Simulation summary

According to scalar-relativistic MP2, an isolated neutral Br–Xe atom pair (energies in the center-of-mass system, collision at zero impact parameter, lowest state found) (remark: not checked against measurements) has a distance of closest approach (at 1 eV) of 2.481 Å, a distance of closest approach (at 3 eV) of 2.215 Å, a distance of closest approach (at 10 eV) of 1.889 Å, a distance of closest approach (at 30 eV) of 1.569 Å, a distance of closest approach (at 100 eV) of 1.235 Å and a distance of closest approach (at 300 eV) of 0.946 Å.

At the scalar-relativistic MP2 level, an isolated neutral Mo–Ru atom pair (energies in the center-of-mass system, collision at zero impact parameter, lowest state found) (remark: not checked against measurements; less sure, as one determinant describes the pair poorly) shows a distance of closest approach (at 100 eV) of 1.108 Å.

At the scalar-relativistic LDA level, an isolated pair of neutral H and Nb atoms (lowest electronic state found, head-on collision, by centre-of-mass energy) (remark: not checked against measurements) shows a distance of closest approach (at 1000 eV) of 0.1829 Å and a distance of closest approach (at 3000 eV) of 0.0973 Å.

According to scalar-relativistic MP2, an isolated neutral Ne–Ge atom pair (energies in the center-of-mass system, collision at zero impact parameter, lowest state found) (remark: not checked against measurements) has a distance of closest approach (at 1 eV) of 1.936 Å, a distance of closest approach (at 3 eV) of 1.640 Å, a distance of closest approach (at 10 eV) of 1.340 Å, a distance of closest approach (at 30 eV) of 1.100 Å, a distance of closest approach (at 100 eV) of 0.862 Å and a distance of closest approach (at 1000 eV) of 0.4297 Å.

According to scalar-relativistic ωB97M-V, an isolated neutral Sc–Mo atom pair (energies in the center-of-mass system, collision at zero impact parameter, lowest state found) (remark: not checked against measurements) has a distance of closest approach (at 1000 eV) of 0.575 Å and a distance of closest approach (at 3000 eV) of 0.3949 Å.

According to scalar-relativistic Hartree-Fock, an isolated neutral Zn–Mo atom pair (energies in the center-of-mass system, collision at zero impact parameter, lowest state found) (remark: not checked against measurements) has a distance of closest approach (at 1 eV) of 2.360 Å, a distance of closest approach (at 3 eV) of 2.051 Å, a distance of closest approach (at 10 eV) of 1.700 Å, a distance of closest approach (at 30 eV) of 1.392 Å, a distance of closest approach (at 100 eV) of 1.075 Å and a distance of closest approach (at 300 eV) of 0.826 Å.

According to scalar-relativistic PBE0, an isolated neutral P–Hg atom pair (energies in the center-of-mass system, collision at zero impact parameter, lowest state found) (remark: not checked against measurements) has a distance of closest approach (at 1000 eV) of 0.594 Å and a distance of closest approach (at 3000 eV) of 0.4151 Å.

According to scalar-relativistic ωB97M-V, an isolated neutral O–S atom pair (energies in the center-of-mass system, collision at zero impact parameter, lowest state found) (remark: not checked against measurements) has a distance of closest approach (at 1 eV) of 1.144 Å, a distance of closest approach (at 3 eV) of 1.113 Å, a distance of closest approach (at 10 eV) of 1.034 Å, a distance of closest approach (at 30 eV) of 0.912 Å, a distance of closest approach (at 100 eV) of 0.736 Å and a distance of closest approach (at 300 eV) of 0.528 Å.

At the scalar-relativistic ωB97M-V level, an isolated neutral Mg–Ti atom pair (energies in the center-of-mass system, collision at zero impact parameter, lowest state found) (remark: not checked against measurements) shows a distance of closest approach (at 1000 eV) of 0.4195 Å and a distance of closest approach (at 3000 eV) of 0.2638 Å.

According to scalar-relativistic PBE0, an isolated neutral Be–Mn atom pair (energies in the center-of-mass system, collision at zero impact parameter, lowest state found) (remark: not checked against measurements) has a distance of closest approach (at 1000 eV) of 0.2877 Å and a distance of closest approach (at 3000 eV) of 0.1709 Å.

According to scalar-relativistic PBE0, an isolated neutral Br–Pt atom pair (energies in the center-of-mass system, collision at zero impact parameter, lowest state found) (remark: not checked against measurements; lacks spin-orbit coupling, which matters here) has a distance of closest approach (at 1 eV) of 1.802 Å, a distance of closest approach (at 3 eV) of 1.735 Å, a distance of closest approach (at 10 eV) of 1.597 Å, a distance of closest approach (at 30 eV) of 1.408 Å and a distance of closest approach (at 100 eV) of 1.164 Å.

At the scalar-relativistic r²SCAN level, an isolated neutral In–Te atom pair (energies in the center-of-mass system, collision at zero impact parameter, lowest state found) (remark: not checked against measurements) shows a distance of closest approach (at 1000 eV) of 0.732 Å and a distance of closest approach (at 3000 eV) of 0.528 Å.

At the scalar-relativistic MP2 level, an isolated neutral Mo–Cs atom pair (energies in the center-of-mass system, collision at zero impact parameter, lowest state found) (remark: not checked against measurements) shows a distance of closest approach (at 30 eV) of 1.557 Å, a distance of closest approach (at 100 eV) of 1.256 Å, a distance of closest approach (at 300 eV) of 0.981 Å, a distance of closest approach (at 1000 eV) of 0.714 Å and a distance of closest approach (at 3000 eV) of 0.513 Å.

According to scalar-relativistic r²SCAN, an isolated pair of neutral Co and Ge atoms (lowest electronic state found, head-on collision, by centre-of-mass energy) (remark: not checked against measurements; r2SCAN's free Co atom has a configuration that isn't the lowest in CCSD(T)) has a distance of closest approach (at 1 eV) of 1.653 Å, a distance of closest approach (at 3 eV) of 1.579 Å, a distance of closest approach (at 10 eV) of 1.424 Å, a distance of closest approach (at 30 eV) of 1.225 Å and a distance of closest approach (at 100 eV) of 0.990 Å.

At the scalar-relativistic CCSD(T) level, an isolated neutral N–Bi atom pair (energies in the center-of-mass system, collision at zero impact parameter, lowest state found) (remark: not checked against measurements) shows a distance of closest approach (at 1000 eV) of 0.492 Å and a distance of closest approach (at 3000 eV) of 0.3273 Å.

At the scalar-relativistic LDA level, an isolated neutral Ge–Se atom pair (energies in the center-of-mass system, collision at zero impact parameter, lowest state found) (remark: not checked against measurements) shows a distance of closest approach (at 1000 eV) of 0.594 Å and a distance of closest approach (at 3000 eV) of 0.4137 Å.

At the scalar-relativistic MP2 level, an isolated pair of neutral Mg and Cr atoms (lowest electronic state found, head-on collision, by centre-of-mass energy) (remark: not checked against measurements) shows a distance of closest approach (at 1 eV) of 2.120 Å, a distance of closest approach (at 3 eV) of 1.849 Å, a distance of closest approach (at 10 eV) of 1.487 Å, a distance of closest approach (at 30 eV) of 1.179 Å, a distance of closest approach (at 100 eV) of 0.896 Å and a distance of closest approach (at 300 eV) of 0.634 Å.

At the scalar-relativistic r²SCAN level, an isolated neutral Ru–Cs atom pair (energies in the center-of-mass system, collision at zero impact parameter, lowest state found) (remark: not checked against measurements) shows a distance of closest approach (at 1 eV) of 2.014 Å, a distance of closest approach (at 3 eV) of 1.897 Å, a distance of closest approach (at 10 eV) of 1.712 Å, a distance of closest approach (at 30 eV) of 1.495 Å, a distance of closest approach (at 100 eV) of 1.226 Å and a distance of closest approach (at 300 eV) of 0.978 Å.

According to scalar-relativistic PBE0, an isolated neutral Cr–Hg atom pair (energies in the center-of-mass system, collision at zero impact parameter, lowest state found) (remark: not checked against measurements) has a distance of closest approach (at 1 eV) of 2.216 Å, a distance of closest approach (at 3 eV) of 2.003 Å, a distance of closest approach (at 10 eV) of 1.722 Å, a distance of closest approach (at 30 eV) of 1.439 Å, a distance of closest approach (at 100 eV) of 1.128 Å and a distance of closest approach (at 300 eV) of 0.878 Å.

At the scalar-relativistic ωB97M-V level, an isolated neutral V–Pb atom pair (energies in the center-of-mass system, collision at zero impact parameter, lowest state found) (remark: not checked against measurements; lacks spin-orbit coupling, which matters here) shows a distance of closest approach (at 1 eV) of 2.094 Å, a distance of closest approach (at 3 eV) of 1.953 Å, a distance of closest approach (at 10 eV) of 1.719 Å, a distance of closest approach (at 30 eV) of 1.459 Å and a distance of closest approach (at 100 eV) of 1.161 Å.

According to scalar-relativistic MP2, an isolated neutral V–Co atom pair (energies in the center-of-mass system, collision at zero impact parameter, lowest state found) (remark: not checked against measurements; less sure, as one determinant describes the pair poorly; far from CCSD(T), as second order isn't enough) has a distance of closest approach (at 1 eV) of 1.308 Å and a distance of closest approach (at 3 eV) of 1.277 Å.

According to scalar-relativistic LDA, an isolated neutral Pt–Pb atom pair (energies in the center-of-mass system, collision at zero impact parameter, lowest state found) (remark: not checked against measurements; lacks spin-orbit coupling, which matters here) has a distance of closest approach (at 1 eV) of 1.885 Å, a distance of closest approach (at 3 eV) of 1.839 Å, a distance of closest approach (at 10 eV) of 1.724 Å, a distance of closest approach (at 30 eV) of 1.552 Å and a distance of closest approach (at 100 eV) of 1.301 Å.

According to scalar-relativistic MP2, an isolated pair of neutral C and Rh atoms (lowest electronic state found, head-on collision, by centre-of-mass energy) (remark: not checked against measurements) has a distance of closest approach (at 3000 eV) of 0.2617 Å.

According to scalar-relativistic Hartree-Fock, an isolated pair of neutral Kr and Ag atoms (lowest electronic state found, head-on collision, by centre-of-mass energy) (remark: not checked against measurements) has a distance of closest approach (at 1000 eV) of 0.665 Å and a distance of closest approach (at 3000 eV) of 0.471 Å.